DFT results

[HSE06 on r2SCAN+rVV10 geometries] wurtzite Al0.75Sc0.25N with Lu on 2.08% of the cation sites, stress-free, one quasi-random Al35Sc12LuN48 cell, uniform polarization reversal through the layered hexagonal structure: computed E_g (at the transition state) = 3.1 eV
[PBEsol on rescaled r2SCAN geometries] IrSi in Pnma, H trapped at a vacancy of Ir, H next to 1 Ir and 1 Si (remark: not checked against measurements): binding energy of interstitial hydrogen to the vacancy excluding ZPE (positive for attraction) = 0.58 eV, vacancy trap binding energy for the hydrogen interstitial (attraction positive, r2SCAN ZPVE included) = 0.49 eV
[r2SCAN+rVV10] clean (10-10)-oriented AlN surface, reaction SiH4(g) → SiH3* + H* (dissociative adsorption; SiH3 goes to the N atom and H to the Al atom) at two bonded surface atoms (bare Al and bare N), 1.23 nm² cell: d(Si-N) of the new bond, product = 1.72 Å, d(H-Al) of the new bond, product = 1.61 Å
[harmonic transition-state theory on optB88-vdW//rev-vdW-DF2] surface reaction Ru(CH3NC(CH3)NCH2)_ads → Ru_ads + CH3NC(CH3)NCH2_ads on Ru(10-15) (remark: the same calculation in rev-vdW-DF2 missed its lab check on barriers; the barrier may be too low, as DFT didn't follow the whole path): log10 k_f(200 °C) in s⁻¹ = 5.2, log10 k_f(300 °C) in s⁻¹ = 6.5, log10 k_f(400 °C) in s⁻¹ = 7.4, log10 of the reverse rate constant in s⁻¹ at 300 °C, per site at unit coverages = 5.9
[ωB97M-V//ωB97X-D3(BJ)] fragmentation of an isolated Mo(OH)2 molecule into Mo(OH)⁻ and OH upon electron attachment (remark: not checked against measurements): thermodynamic threshold (T = 0 K) = 3.53 eV
[LAK on r2SCAN geometries] amorphous InGaZnO_x (In/Ga/Zn molar ratio 3/1/1), O atom (bonded to 2 In and 2 Ga at 1.87 to 2.56 Å), defect-free, quenched sample 2 (remark: such values missed their lab check; a learned potential made the glass): ¹⁷O quadrupole coupling constant (C_Q) = 4.20 MHz
[DFT-r2SCAN] amorphous In-Ga-Zn oxide (In:Ga:Zn = 4:1:1), Zn atom (neighbours O at 1.86, 1.93, 1.97 and 2.24 Å; nearest metal Zn at 2.99 Å; 4.04 Å from the defect) at interstitial H (charge 0; as H on metal; nearest metals Zn at 1.8 Å, Zn at 2.3 Å, Zn at 2.3 Å, Ga at 2.3 Å and Ga at 2.5 Å) (remark: a learned potential made the glass; the structure isn't a minimum in HSE06; the isotropic part lacks core polarization; this form is never the stable one in HSE06): zinc-67 isotropic hyperfine constant = -3.3 MHz, smallest-magnitude ⁶⁷Zn A-tensor principal component = 0.0 MHz, ⁶⁷Zn hyperfine principal value (intermediate in magnitude) = -4.0 MHz, largest-magnitude principal value of the ⁶⁷Zn hyperfine tensor = -6.0 MHz
[PBE0-D3(BJ)] the gas-phase reaction [Ta(OH)5]2 → 2 Ta(OH)5 (remark: not checked against measurements): enthalpy of dissociation at 298 K = 136.2 kJ/mol, ΔS of reaction at T = 298 K and p = 1 bar = 240 J/(mol K)
[transition-state theory on rev-vdW-DF2//r2SCAN+rVV10] amorphous HfO2 with 6.7 OH/nm², reaction O-H* + Ru(tmm)(CO)3 → O-Ru(CO)3(tmm·H)* (Ru(tmm)(CO)3 = tricarbonyl(trimethylenemethane)ruthenium) at a full inhibitor layer of trimethoxy(propyl)silane (bound by Si(nPr)(OMe)3 + H* → SiC5H13O2* + CH4O; 2.5 per nm²), less one molecule per cell,, 1.19 nm² cell, gas at 10 Pa (remark: not checked against measurements; one patch of a glass that a learned potential made; other bonds change too; with estimated vibrations): log10 of the back-reaction rate constant in s⁻¹ at 250 °C = -1.5
[DFT (LDA)] superlattice of alternating rutile TiO2 and SiO2 layers in the (110) orientation, 1 and 1 cation planes in turn, stress-free, space group Pmm2, the ideal rutile cell's axes a ≤ b (remark: not checked against measurements): unit cell parameter a = 4.400 Å, lattice constant b = 4.400 Å, lattice parameter c = 2.781 Å, V per formula unit = 26.92 Å3, largest cell-angle deviation Δθ_max from 90° = 0.1 degrees
[r2SCAN+rVV10] amorphous MgSiO3, reaction Si-O + HF → Si-F + H-O of one molecule with one Si-O bond, at one 1.65 Å bond picked for a low transition state, with the attacked Si bonded to 4 O, and the leaving O to 1 Si and 2 Mg at angles of 93° and 113° to the bond (remark: a learned potential made the glass; other bonds change too; the molecule splits at another bond first): ZPE correction to the reaction energy (from the gas-phase molecule and pristine glass) = 0.12 eV
[TASK on r2SCAN geometries] 3C polytype of SiC (F-43m) with boron substituting for 3.7% of the silicon at a dopant density of 1.8×10²¹ cm⁻³, periodic array of neutral dopants, at the undoped r2SCAN lattice, no spin-orbit coupling (remark: not checked against measurements): height of the valence-band maximum (VBM) above the Fermi energy = 0.207 eV, height of the conduction-band minimum (CBM) above the Fermi energy = 2.159 eV
[DLPNO-CCSD(T)/CBS//B3LYP-D4 plus ωB97M-V/SMD solvation] the aqueous cleavage of the Si-H bond of Si(SiH3)(PH2)(OH)-H (a cluster model of silicon with phosphorus) by HF, 3 further explicit waters, etchant at 1 mol/L, associative path (remark: this method missed its lab check): free energy of the pre-reaction complex with respect to the isolated reactants at 25 °C = 26.6 kJ/mol, Gibbs energy of the addition intermediate at 25 °C measured from the isolated reactants = 62.3 kJ/mol, Gibbs free energy of TS2 (Si–H bond cleavage with H transfer) relative to the separated reactants at 25 °C = 75.0 kJ/mol, Gibbs free energy change from the separated reactants to the product complex at 25 °C = -77.7 kJ/mol
[PBE0-D3(BJ)//ωB97X-D3(BJ)] gas-phase ion-pair formation e⁻ + PdCp → Pd⁺ + Cp⁻ + e⁻ (remark: not checked against measurements; a structure keeps a stray imaginary mode): thermodynamic threshold (T = 0 K) = 8.42 eV
[r2SCAN on r2SCAN+rVV10 geometries] β-Si3N4 (0001) facet functionalized with NH2 at 6.0/nm² and NH at 6.0/nm², Cl atom (in Cl4Si2; bonded to Si; Cl-Si 2.17 Å) of the adsorbed product of the step N-H* + N-Si(SiCl3)Cl2* → (N)2Si(SiCl3)Cl* + HCl (earlier: Si2Cl6 binds at N-H and loses Cl as HCl; SiCl3 = trichlorosilyl), coverage 0.67 per nm² (remark: the product may have lower forms): net Bader charge of the chlorine atom in the ground state = -0.76 e, Cl Bader charge (core-hole state, incl. hole charge) = 0.00 e, Bader electrons gained by the adsorbate upon core-hole creation (overestimates the charge transfer) = 0.16
[ωB97M-V//ωB97X-D3(BJ)] the gas-phase dissociative ionization e⁻ + Si(NHSiMe3) → Si + NHSiMe3⁺ (rearranged) + 2 e⁻ (remark: not checked against measurements): thermodynamic threshold (T = 0 K) = 10.22 eV